First-principles data

We ran r2SCAN meta-GGA on an oxygen-on-nitrogen substitution in η-Ti3N2 (sublattice concentration 1/14) and found that its lattice constant a is 2.993 Å, its c-axis lattice parameter is 21.54 Å, its doped-site bond distance d_avg, averaged over the 6 nearest neighbours is 2.151 Å and its lattice volume change on a per-atom basis is -0.070 %. We ran DFT (PBEsol) on a gold-on-copper substitution in CaCu3Ir4O12 [Im-3, No. 204] (sublattice concentration 1/6) and found that its electronic DOS in a window of about ±0.4 eV centered on the Fermi energy is 0.629 states/eV per atom.